clean Si(111)-2×2 with adatoms, band of the Si-P stretch of PH2 bonded to Si (mixed with the motion of the slab's own bonds; one mode per cell) at the reacting site after the step PH3(g) → PH2* + H* (at an adatom and the nearest rest atom (bare Si and bare Si)), 1.5 nm² cell by DFT (PBEsol) (remark: not checked against measurements; the product may have lower forms; rough, from few k-points) → infrared intensity per cell, sum of the two in-plane polarizations 0.0 km/mol
α-cristobalite SiO2(101) with a single-silanol density of 4.9 nm⁻², band of the Mo-O stretch of O bonded to Mo and Si (mixed with the Si-O stretch of O bonded to Mo and Si; one mode per cell) at the reacting site before the step O-MoCl4* + H2O + H2O → O-MoCl3(OH)* + HCl + H2O (earlier: MoCl5 binds at O-H and loses Cl as HCl), 1.6 nm² per periodic cell by r²SCAN+rVV10 (remark: not checked against measurements) → IR band intensity per simulation cell (electric field along the surface normal) 370 km/mol
hydroxylated monoclinic HfO2(-111), with 2.3 terminal OH and 2.3 bridging OH per nm², band of the skeletal bend at C bonded to C and three F (mixed with the skeletal bend at C bonded to C and two O; antisymmetric C-F stretch of CF bonded to C and two F; the 2nd highest in wavenumber of 4 such; one mode per cell) at the reacting site after the step OH* + CF3COOH → O2CCF3* + H2O, 1.3 nm² cell by rev-vdW-DF2 (remark: not checked against measurements; the product may have lower forms) → IR band intensity per simulation cell (electric field along the surface normal) 0.5 km/mol
(0001) face of beta-Si3N4 carrying 6.0 NH2 sites and 6.0 NH sites per nm², band of the antisymmetric Si-C stretch of CH3 bonded to Si (mixed with the rock of CH3 bonded to Si; skeletal bend at Si bonded to two C, Cl and N; one mode per cell) at the reacting site after the step N-H* + SiMe3Cl → N-SiMe2Cl* + CH4, 1.5 nm² per periodic cell by r²SCAN+rVV10 (remark: not checked against measurements; the product may have lower forms) → IR band intensity per simulation cell (electric field along the surface normal) 2.1 km/mol
AlN(0001) surface with 75% of the surface Al sites terminated by NH2 and 25% by NH3, band of the rock of NH2 bonded to Al (mixed with the torsion of NH2 bonded to Al; the 2nd highest in wavenumber of 3 such; 2 modes per cell), 1.0 nm² per periodic cell by rev-vdW-DF2 (remark: not checked against measurements; the slab has an unscreened polarization field) → IR band intensity per simulation cell (electric field along the surface normal) 0.0 km/mol
dimerized 2×1 (100) surface of Si0.5Ge0.5 with one hydrogen atom chemisorbed on each dimer atom, band of the antisymmetric Hf-N stretch of N bonded to two C and Hf (mixed with the rock of CH3 bonded to N; 2 modes per cell) at the reacting site after the step Si-H* + Hf(NMe2)4 → Si-Hf(NMe2)3* + HNMe2, 1.2 nm² per periodic cell by r²SCAN+rVV10 (remark: not checked against measurements; this method's intensities are noisy on Si and Ge, and weak ones by twofold or more; one random arrangement of the alloy; the product may have lower forms) → IR band intensity per simulation cell (electric field along the surface normal) 0.3 km/mol
Ge(100)-(2×1), with one H on each dimer atom, band of the Ge-H stretch of GeH bonded to three Ge (4 modes per cell) at the reacting site before the step Ge-H* + Hf(NMe2)4 → Ge-Hf(NMe2)3* + HNMe2, 1.3 nm² cell by DFT (PBEsol) (remark: not checked against measurements; rough, from few k-points) → infrared intensity per cell, sum of the two in-plane polarizations 150 km/mol